{"compound": "Rb2Mg2H4ClF", "space_group": "I4/mmm, tetragonal", "method": "rVV10", "E_f [eV/atom]": -1.1}
{"compound": "CoIn2", "space_group": "P4/mmm, tetragonal", "method": "PBEsol", "bulk modulus [GPa]": 104}
{"compound": "PbSn3TeSe3", "space_group": "Amm2, orthorhombic", "method": "PBEsol", "E_f [eV/atom]": -0.4}
{"compound": "Cd3STe2", "space_group": "Imm2, orthorhombic", "method": "PBEsol+D3(BJ)", "E_f [eV/atom]": -0.4}
{"compound": "NbVB8", "space_group": "C2/m", "system": "at 6 GPa", "method": "r2SCAN", "remark": "without LO-TO splitting", "highest Γ-point phonon frequency [cm^-1]": 910}
{"compound": "RbK3Tl2I6", "space_group": "C2, monoclinic", "method": "SOGGA", "hole effective mass (harmonic mean over directions) [mₑ]": 0.830, "energy of mixing ΔE_mix (reference states: K2TlI3 and Rb2TlI3, both in space group Immm) [meV atom⁻¹]": 0.672}
{"compound": "SrPd7", "space_group": "Fm-3m, cubic", "method": "HSE12", "remark": "without LO-TO splitting", "highest Γ-point phonon frequency [cm^-1]": 213}
{"compound": "K2ScO6Cl", "space_group": "Fm-3m", "method": "r2SCAN", "remark": "doubtful", "hole effective mass (harmonic mean over directions) [mₑ]": 1.643}